ferroelectric orthorhombic hafnium(IV) oxide, (V_O + Ti_Hf) complex, charge -2, spin 1, on the O site with 4 Hf at a mean 2.18 Å, about C1 symmetry, nucleus: Hf with 6 O at 2.06 to 2.32 Å, 3.32 Å from the atom with the most spin | r²SCAN on HSE06 geometries (remark: hardly checked against measurements for such a metal; the electron may be partly the host's own; the isotropic part lacks core polarization) | isotropic ¹⁷⁷Hf hyperfine coupling a: -6.84 MHz | axial ¹⁷⁷Hf hyperfine coupling b (A∥ = a + 2b): 0.46 MHz